Simulation summary

Calculations on the dissociation of cyclo[C(CH2CO)CHCHCHCH]* into cyclo[C(CH2)CHCHCHCH]* and CO* on Ir(100) with rev-vdW-DF2 (remark: this method missed its lab check) yield an activation barrier relative to the adsorbed reactant of 0.81 eV.

Calculations on the oxidation by H2SO5 in water of the Si-C bond of Si(OH)2F-CH2SiH3, a molecular model of SiC or SiCO (extra explicit H2O: 3, etchant: 1 M and preassociated, oxidation: multistep) with LC-ωPBE-D3(BJ)/SMD//B3LYP-D4 (remark: this method missed its lab check) yield a free energy of the pre-reaction complex with respect to the isolated reactants at 25 °C of 20.6 kJ/mol, a Gibbs energy of activation for TS1 measured from the separated reactants (Si-O formation and H transfer, 25 °C) of 68.8 kJ/mol, a Gibbs free energy of the intermediate (adduct) relative to the separated reactants at 25 °C of 63.9 kJ/mol, a Gibbs energy of the second transition state relative to the separated reactants (C-O forms, Si-C breaks, O-O breaks and 2 H transfers, 25 °C) of 158.1 kJ/mol and a ΔG(separated reactants → product complex) at 25 °C of -299.3 kJ/mol.

With r2SCAN+rVV10, we obtain for the band of the Ga-O stretch of OH bonded to Ga (the higher in wavenumber of 2 such; one mode per cell) at the reacting site before the step O-H* + O-ZnEt* → (O)2Zn* + C2H6 (earlier: ZnEt2 binds at O-H and loses Et as C2H6) on amorphous InGaZnO4 surface carrying 6.9 × 10¹⁴ OH/cm² (cell area 1.2 nm²) (remark: not checked against measurements; one small patch, and a learned potential made the glass) an IIR per cell (E ⊥ surface) of 14 km/mol.

With G0W0@ωB97X-D3(BJ)//ωB97X-D3(BJ), we obtain for gaseous TaF5(NHMe2) (name: (dimethylamine)pentafluorotantalum) (remark: not checked against measurements) an ionization energy of occupied level 1, counted from the highest, degenerate levels grouped of 12.3 eV, an ionization energy of occupied level 2, counted from the highest, degenerate levels grouped of 14.0 eV, an ionization energy of occupied level 3, counted from the highest, degenerate levels grouped of 14.4 eV, an ionization energy of occupied level 4, counted from the highest, degenerate levels grouped of 14.5 eV, an ionization energy of occupied level 5, counted from the highest, degenerate levels grouped of 14.6 eV and an ionization energy of occupied level 6, counted from the highest, degenerate levels grouped of 14.9 eV.

Calculations on a surface Ge atom (bonded to 3 Ge, and to C of the adsorbate; level with the adsorbate-free surface's top heavy atom) beside the adsorbed product of the step Ge-H* + AlMe2(OiPr) → Ge-Me* + AlHMe(OiPr) on H–Ge(100)(2×1) with one Ge–H bond per dimer atom (adsorption density 0.78 nm⁻²) with r2SCAN ΔSCF on r2SCAN+rVV10 geometries (remark: a 3p hole stands in for the 3d one; the product may have lower forms) yield a binding energy Eb of the germanium 3d5/2 level with respect to the vacuum level of the surface without adsorbates (calibrated to one measured line) of 33.79 eV, a Ge 3d5/2 binding energy shift relative to the substrate peak of 0.13 eV, a ΔBE_initial(Ge 3d5/2) vs. substrate peak of -0.05 eV and a Ge 3d5/2 final-state shift vs. the substrate line of 0.18 eV.

With r2SCAN+rVV10, we obtain for TDMAZ adsorbed on the bare Pd(111) surface (molecular adsorption, coverage 0.95 nm⁻²) a net atoms-in-molecules (Bader) charge on the adsorbate of 0.46 e and a ΔWF on adsorption of -1.60 eV.

Calculations on the band of the O-H stretch of hydrogen-bonded OH bonded to Al and Hf (one mode per cell) at the reacting site after the step O-H* + HfCl4 → O-HfCl3* + HCl on (OH + H)/AlN(10-10) at full coverage (one OH atop each surface Al, one H atop each surface N) (cell area 0.9 nm²) with r2SCAN+rVV10 (remark: the product may have lower forms) yield a harmonic vibrational frequency of 3468 cm^-1 and a ν̃_harm with H replaced by ²H of 2526 cm^-1.

Calculations on the etch step (*N)3Si(NH2) + HF(g) → (*N)2SiF(NH2) + *NH (HF breaking the Si-N back bond) on a-Si3N4 surface at coverages of 4.3 nm⁻² for NH2 and 4.3 nm⁻² for NH (Si center with Si-N distances of 1.73, 1.73, 1.79 and 1.79 Å before reaction, 1.79 Å bond cleaved, 1.16 nm² simulation cell) with rev-vdW-DF2//r2SCAN+rVV10 (remark: r2SCAN+rVV10 missed its lab check on barriers; a higher saddle may lie on the way; its edge-sharing tetrahedra may be unusually reactive; one patch of a glass that a learned potential made; one site of one small amorphous model; the surface is metastable, as it has a lower form) yield an activation barrier relative to the adsorbed reactants of 0.86 eV and a saddle-point energy relative to the separated-reactant asymptote of -0.11 eV.

With r2SCAN, we obtain for Ti on Y's site in cubic Y2O3 [Ia-3] (on the Y site with 6 O neighbours at a mean 2.28 Å, net spin 1 μB at charge +2 and 0 μB at charge +1, in a metastable form at charge +1) (remark: one charge would lose its carrier to a band; the host also self-traps holes; such energies were too low in their lab check) a vertical photoionization energy for hole emission from charge state +2 of 0.79 eV.

With r2SCAN, we obtain for a nearest-neighbor Ta_Zr–H_i pair in monoclinic ZrO2 (charge -1, C1 symmetry, local vibrational mode: the 2nd highest of 3) a H→D isotope shift of the defect's harmonic vibrational frequency of -345.8 cm^-1 and a H/D wavenumber ratio in the harmonic approximation on deuteration of the defect of 1.376.

With r2SCAN, we obtain for an O vacancy with added 2 H near the interface of SiO2 on the polar faces of 4H-SiC (2.6 Å into the amorphous SiO2 from interface 1, the Si face, (0001), of 4H-SiC against SiO2) (remark: one site in one model; includes a wider rearrangement of the stack; its rebonding leaves an atom further out short of a bond; the same calculation in HSE06 missed its lab check) a +2/0 trap level above the valence band edge of 4H-SiC of 0.65 eV.

With PBE0-D3(BJ)/SMD//B3LYP-D4 with no outer waters and a literature proton hydration energy, we obtain for the loss of H⁺ from [Cd(HSO4)(H2O)5]⁺ to give [Cd(SO4)(H2O)5] in water (ligand, in any protonation state: sulfate) (remark: the same calculation in ωB97M-V/SMD missed its lab check; the method's mean absolute error on like measurements is 4.1 log units) a pK_a at 25 °C of -0.3.

With RPBE, we obtain for one Co adatom on 0.25 ML O/Cu(111) (remark: the same calculation in r2SCAN+rVV10 missed its lab check on metal adatoms; the adatom is metastable, as it's lower once it enters or rearranges the surface; the added element's arrangement is assumed) an adsorption energy relative to the free atom (negative = bound) of -3.745 eV.

With optB88-vdW on rev-vdW-DF2 geometries, we obtain for an ordered monolayer of the alkyne C8H6 (R-C≡CH → RCC* + ½ H2, R = phenyl) on bare Rh(111) (3.22 molecules per nm², 1 per cell) (remark: not checked against measurements; noisy by about 0.05 eV) a WF of the uncoated surface of 5.47 eV.

Calculations on the etch step *La + *OH + HCl(g) → *La-Cl + H2O(g) (HCl turning OH into H2O) on hydroxylated hexagonal La2O3(0001), with 10.0 OH per nm² (1.20 nm² surface cell) with r2SCAN+rVV10 (remark: the surface has many forms, and lower ones may exist; the surface is metastable, as it has a lower form) yield a ZPE(separated products) − ZPE(separated reactants) of 0.08 eV.

Calculations on the reactant complex of the gas-phase oxidative addition Rh(EtCp) + CH3CH2I → Rh(C2H5)(EtCp)I (triplet spin state) with PW6B95-D3(BJ)//ωB97X-D3(BJ) (remark: not checked against measurements) yield a H(298 K) − ΣH(free reactants, 298 K) of -100.0 kJ/mol.